Hf$_{2}$Ta$_{6}$SiGe$_{3}$ (space group C2) by SevenNet-0 (machine-learned potential) => transverse speed of sound in a polycrystal 1.933 km/s, elastic Debye temperature 250.4 K
RaSrCdSb$_{2}$ (space group Cmc2$_{1}$) by DFT (PBEsol) => transverse speed of sound in a polycrystal 1.769 km/s, elastic Debye temperature 178.4 K
Co$_{3}$Ni$_{3}$Cu (space group P6$_{3}$/m) by DFT (PBEsol) => transverse speed of sound in a polycrystal 3.120 km/s, elastic Debye temperature 474.6 K
AlIn3S4 (space group Pm) by DFT (PBEsol) => transverse speed of sound in a polycrystal 2.135 km/s, elastic Debye temperature 249.9 K
Pd2Cu3Ag2 (space group Cm) by PET-OMat-S (machine-learned potential) => transverse speed of sound in a polycrystal 1.849 km/s, elastic Debye temperature 254.5 K
Li$_{6}$Ac$_{2}$AsP$_{3}$ (space group Cm) by PET-OMat-S (machine-learned potential) => transverse speed of sound in a polycrystal 2.822 km/s, elastic Debye temperature 345.5 K
SnGe$_{5}$Se$_{3}$TeS$_{2}$ (space group Cm) by PET-OMat-S (machine-learned potential) => transverse speed of sound in a polycrystal 1.819 km/s, elastic Debye temperature 206.8 K
Sc$_{4}$SnSe$_{2}$S (space group Imma) by DFT (PBEsol) => transverse speed of sound in a polycrystal 3.071 km/s, elastic Debye temperature 372.9 K
Be$_{3}$Zn$_{3}$Si$_{5}$GeAs$_{12}$ (space group P1) by PET-MAD-S 1.6 (machine-learned potential) => transverse speed of sound in a polycrystal 3.336 km/s, elastic Debye temperature 402.1 K
HfZr$_{3}$Co$_{4}$Zn$_{4}$ (space group Cm) by PET-OMat-S (machine-learned potential) => transverse speed of sound in a polycrystal 2.579 km/s, elastic Debye temperature 345.7 K
NaZnCdInS4 (space group Cm) by r2SCAN meta-GGA => transverse speed of sound in a polycrystal 1.929 km/s, elastic Debye temperature 223.8 K
Y6AsBi3Sb2 (space group C2) by SevenNet-l3i5 (machine-learned potential) => transverse speed of sound in a polycrystal 1.940 km/s, elastic Debye temperature 207.6 K
Nb3Mo2CrC4N2 (space group C2/m) by PET-OMat-S (machine-learned potential) (remark: not the ground state) => transverse speed of sound in a polycrystal 4.383 km/s, elastic Debye temperature 656.3 K
LaYMg$_{5}$Cd (space group P4/mmm) by DFT (PBEsol) => transverse speed of sound in a polycrystal 2.623 km/s, elastic Debye temperature 300.0 K
Po$_{3}$Se (space group Im$\bar{3}$m) by PET-MAD-S 1.6 (machine-learned potential) => transverse speed of sound in a polycrystal 0.975 km/s, elastic Debye temperature 102.5 K
RhCoNiAl3 (space group P4mm) by DFT (PBEsol) => transverse speed of sound in a polycrystal 3.719 km/s, elastic Debye temperature 537.8 K